DFT results

SevenNet-0 (machine-learned potential) gives Sn3CdTeSSe2 (Amm2, orthorhombic) (remark: without LO-TO splitting) a maximum zone-center phonon frequency (no LO-TO splitting) of 160 cm^-1. GGA-PBEsol gives tetragonal yttrium disilicide (under biaxial strain of +3% in the (110) plane) (remark: without LO-TO splitting) a maximum zone-center phonon frequency (no LO-TO splitting) of 411 cm^-1. GGA-PBEsol gives Ga$_{4}$NAs$_{2}$Sb (#121) (at a pressure of 0.5 GPa) (remark: without LO-TO splitting) a maximum zone-center phonon frequency (no LO-TO splitting) of 527 cm^-1. GGA-PBEsol gives BaSr2Tl3S3Cl3 (Cm) (+2% biaxial strain in the (001) plane, other dimensions held) (remark: without LO-TO splitting) a maximum zone-center phonon frequency (no LO-TO splitting) of 208 cm^-1.